According to PBE0, SnSeS4 [P2/m] (at 8 GPa) has a calculated lowest direct bandgap of 2.702 eV.
At the HSE12 level, Sc3Sb2Te [No. 164] shows a density of electronic states g(E) within roughly 0.2 eV on either side of the Fermi level of 0.292 states/eV per atom.
At the vdW-DF-cx level, BiAg3Te4 [No. 121] shows a lowest q = 0 optical phonon frequency ν_opt (minus sign if imaginary) of 21.17 cm⁻¹.
At the PBEsol level, Be4MgSSe4 [No. 119] shows a VRH shear modulus G of 37.88 GPa, a VRH Young's modulus of 97.15 GPa, a C11 of 141.3 GPa, a C12 of 25.10 GPa and a C13 of 53.25 GPa.
At the r2SCAN level, Pb3SnCaS5 [No. 44] shows a V/N of 25.7 Å³ per atom.
According to HSE06, Tl4InBr3I2 [C2/m] has a calculated band gap of 2.48 eV.
At the PET-OMAD-S (machine-learned potential) level, Ti3ZrS8 [No. 166] shows a V/N of 19.5 Å³ per atom.
According to r2SCAN, ZrTiPbN2 [Cmcm] has an E_form of -1.12 eV per atom.
At the SevenNet-l3i5 (machine-learned potential) level, hafnon (hafnium silicate) ((110) plane strained biaxially by -2%) shows a lowest q = 0 optical phonon frequency ν_opt (minus sign if imaginary) of 130.8 cm⁻¹.
According to EAM (force field), PdNi2Al [P4/mmm] (-1.5% uniaxial strain along [001], other dimensions held) (remark: without LO-TO splitting) has a highest phonon wavenumber at q = 0 (without LO–TO splitting) of 307 cm⁻¹.
At the vdW-DF2 level, PtZrTiSe6 [No. 149] shows a V/N of 26.5 Å³ per atom.
At the HISS level, VCu2RbS4 [No. 40] ([100], [010] shear strain component = +6.75%) shows a lowest q = 0 optical phonon frequency ν_opt (minus sign if imaginary) of 41.26 cm⁻¹.
According to PBEsol, SrLi4P2 [No. 166] has a V/N of 17.3 Å³ per atom.
According to OFR2, Co3Mo [No. 194] (lattice fixed to that of MoRh3) has a density of electronic states g(E) within roughly 0.2 eV on either side of the Fermi level of 0.970 states/eV per atom, a spin polarization ratio near the Fermi energy of 12.34 % and a highest spin magnetic moment among all atomic sites of 0.902 μB.
According to PBEsol, Al4AuAg3 [No. 123] (remark: without LO-TO splitting) has a highest phonon wavenumber at q = 0 (without LO–TO splitting) of 316 cm⁻¹.
At the r2SCAN level, Pd3NbMg2 [No. 123] (remark: without LO-TO splitting) shows a highest phonon wavenumber at q = 0 (without LO–TO splitting) of 291 cm⁻¹.